Compound  Case  Theory  Remark  top interlayer relaxation Δd$_{12}$ (negative = contraction) [%]
hcp Ru(10-13) with a flat, clean surface  cut with its top layer 0.20 Å above the next, primitive surface cell  r2SCAN meta-GGA  -  1.3
CaSi (CrB-type) (010) plane, Ca-terminated, no roughness or adsorbates  termination with the outermost layer 0.75 Å above the (Si) layer beneath it, primitive surface unit cell  r2SCAN meta-GGA  -  -12.2
bare MnP-type RhSi(010) with an atomically flat surface  surface unit cell of area 142 Å²  r2SCAN meta-GGA  -  -11.3
C40 VSi2(0001) with a flat, clean surface  p(1×1) cell  r2SCAN meta-GGA  -  0.5
atomically flat, clean P6322 Al$_{5}$W (0001) surface with Al termination  p(1×1) cell  r2SCAN meta-GGA  -  4.1
Al-terminated C15 Al2Lu(100) with a flat, clean surface  p(1×1) cell  r2SCAN meta-GGA  -  -3.8
L12 Zr3Al(111) with a flat, clean surface  primitive surface cell  r2SCAN meta-GGA  -  -2.4
C54 TiSi2(001) with a flat, clean surface  157 Å² surface cell, with a the shortest axis and c the longest  r2SCAN meta-GGA  the bare face reconstructs in this cell  0.6
bare CsCl-type OsAl(110) with an atomically flat surface  p(1×1) cell  r2SCAN meta-GGA  the bare face reconstructs in a wider cell  0.1
Al-terminated C15 Al2Y(111) with a flat, clean surface  termination with the outermost layer 1.70 Å above the (Y) layer beneath it, primitive surface unit cell  r2SCAN meta-GGA  -  -15.6
bare, step-free C11b MoSi$_{2}$(101) surface with Si as the terminating layer  termination with the outermost layer 0.99 Å above the (Mo) layer beneath it, primitive surface unit cell  r2SCAN meta-GGA  -  -9.7
bare, step-free I4/mmm Pt$_{2}$Si(101) surface with Pt as the terminating layer  termination with the outermost layer 0.82 Å above the (Si) layer beneath it, primitive surface unit cell  r2SCAN meta-GGA  -  -37.8
RuAl (CsCl-type) (100) plane, Al-terminated, no roughness or adsorbates  surface unit cell of area 142 Å²  r2SCAN meta-GGA  -  -17.8
Si-terminated fluorite CoSi2(111) with a flat, clean surface  termination whose next layer down is (Co) at a depth of 0.77 Å, periodic surface cell of 147 Å²  r2SCAN meta-GGA  -  -15.1
Ru$_{2}$Al$_{3}$ (Os$_{2}$Al$_{3}$-type) (001) plane, Al-terminated, no roughness or adsorbates  termination with the outermost layer 1.51 Å above the (Ru) layer beneath it, primitive surface unit cell  r2SCAN meta-GGA  -  -15.6
clean, atomically flat fcc Rh(310)  p(1×1) cell  r2SCAN meta-GGA  -  -9.2